Computed values

one-shot HSE06 on r2SCAN+rVV10 orbitals and geometries predicts that a slab model of the orthorhombic Pca21 HfO2 (011) surface (free-standing, 7 cation layers) (polar axis c, bare) (remark: this method missed its lab check; it may have no barrier to the lower form; only metastable; the k-mesh can miss a band edge) has an ionization energy from the bulk VBM at the positive polar surface of 6.15 eV and an ionization energy from the bulk VBM at the negative polar surface of 8.21 eV.
HSE06 on r2SCAN+rVV10 geometries gives a slab model of the orthorhombic Pca21 Hf0.5Zr0.5O2 (101) surface (free-standing, 8 cation layers) (polar axis c, Hf and Zr in alternate planes, at +3% biaxial strain, bare) (remark: not checked against measurements; it may have no barrier to the lower form; only metastable; the k-mesh can miss a band edge) an ionization potential (IP) on the positive-polarization side of 5.92 eV, an ionization energy of the negative polar surface of 7.07 eV, an electron affinity of the positive polar surface of 1.49 eV, an EA of the negatively polarized surface of 2.64 eV and a computed VBM–CBM gap (counting any surface states) of 4.43 eV.